Computed values

[r2SCAN + spin-orbit coupling] Zr₂CuGe₄ (Cmcm), geometry optimized at the r²SCAN level, axis convention c < a < b: areal ballistic conductance for transport normal to the (111) plane = 0.344 ×10¹⁵ S/m²
[HSE] dangling bond of Ge3≡Ge• type near the Ge(001)/GeO₂ interface, 1.5 Å into the Ge from interface 2, total charge +1, reaction: Ge-H + H in a bond of the channel → bare Ge + H2 (remark: one path at one site in one model; an end point may not be fully relaxed; more than one step, with one saddle converged; not checked against measurements): transition-state energy relative to the isolated neutral dangling bond, gas-phase H₂ and a hole at the Ge valence-band maximum = 1.04 eV
[r²SCAN] amorphous form of In₂O₃, O atom (bonded to 3 In; 3.01 Å from the defect) at an O vacancy (charge 0; the missing O was bonded to 4 In; nearest metals In at 1.6 Å, In at 2.1 Å, In at 2.1 Å and In at 2.7 Å) (remark: not checked against measurements; a learned potential made the glass; it may ionize in a larger cell; with the core hole its sign may differ): initial-state contribution to the O 1s binding energy shift from the average over O atoms in the defect-free film = -0.14 eV, initial-state contribution to the O 1s binding energy shift, referenced to the same atom with no defect present = -0.25 eV
[HSE06 on r2SCAN geometries] additional Ru atom in carbon-doped oxide (SiCOH) with one methyl per Si atom, E_F at midgap (remark: not checked against measurements; the glass is a bond-switching model; a higher charge may be more stable): charge state with the lowest formation energy = 0.00 e
[ωB97M-V//r2SCAN+rVV10] La₂O₃(0001) (hexagonal, hydroxylated, 10.0 OH/nm²), inhibitor layer of aniline (bound by aniline + OH* → C6H6N* + H2O), surface cell area 1.20 nm² (remark: r2SCAN+rVV10 missed its lab check on layers' densities and losses; sensitive to the site; the full layer is unfavourable at 200 °C and 100 Pa; the slab has a lower form): saturated surface coverage, with filling stopped when sites run out or the energy gain per further molecule is more than 0.6 eV below that of the first = 3.3 molecules per nm²
[DD-r2SCAN] diamond-cubic Ge, Sb_Ge center, ground-state configuration in each charge state: isotropic elastic dipole in charge state +1 with the Fermi level at the VBM (positive for lattice expansion) = 5.9 eV
[ωB97M-V//ωB97X-D3(BJ)] gas-phase dissociation i-C3F7I → CF3CFI + CF3, parent molecule: heptafluoro-2-iodopropane (remark: not checked against measurements): energy required to break the bond at T = 0 K = 3.81 eV
[B2GP-PLYP-D3(BJ)//ωB97X-D3(BJ)] removal of one bromine atom from an isolated IrClBr₂ molecule to leave IrClBr (remark: not checked against measurements): energy required to break the bond at T = 0 K = 2.14 eV
[transition-state theory on r2SCAN-D4//PBE0-D3(BJ)] gas-phase reaction As(OiPr)3 + NH3 → As(NH2)(OiPr)2 + iPrOH (remark: not checked against measurements; the barrier from the reactants' complex may be much higher): log10 of the pseudo-first-order rate coefficient (s⁻¹) at 200 °C under 100 Pa of the co-reactant = -7.9, log10 of the pseudo-first-order rate coefficient (s⁻¹) at 300 °C under 100 Pa of the co-reactant = -6.2, log10 of the pseudo-first-order rate coefficient (s⁻¹) at 400 °C under 100 Pa of the co-reactant = -4.9
[LAK on r2SCAN geometries] amorphous In-Ga mixed oxide with a molar In-to-Ga ratio of 3:1, In atom (with a share of the trapped electrons; neighbours O at 2.10, 2.13, 2.21 and 2.21 Å; nearest metal In at 3.11 Å; 4.67 Å from the defect) at interstitial H (charge -1; as a hydroxyl; nearest metals In at 2.5 Å, In at 2.5 Å, In at 2.8 Å, In at 3.0 Å and In at 3.1 Å) (remark: such values missed their lab check, which had only other elements; a learned potential made the glass; it may ionize in a larger cell; metals trap two of the electrons, and in HSE06 such forms are almost never as stable as charge +1; includes a lasting rearrangement of the glass): ¹¹⁵In quadrupolar coupling constant C_Q = 179 MHz, asymmetry parameter η of the electric field gradient tensor = 0.56
[GGA-PBEsol] Al-doped polar orthorhombic ZrO₂ (Pca2₁) with Al on 12.5% of cation sites and charge-compensating vacancies on 3.12% of O sites, zero stress, one Zr₂₈Al₄O₆₂ special quasirandom structure (SQS) (remark: not checked against measurements; the polar phase is strongly distorted): a lattice parameter = 5.225 angstrom, unit-cell parameter b = 5.019 angstrom, unit-cell parameter c = 5.049 angstrom
[HSE] In-doped wurtzite Al₀.₇₅Sc₀.₂₅N with In on 16.7% of cation sites, zero stress, one Al₂₈Sc₁₂In₈N₄₈ special quasirandom structure (SQS) (remark: the same calculation in r2SCAN+rVV10 missed its lab check): thickness-extensional coupling factor squared, k_t² = 12.4 %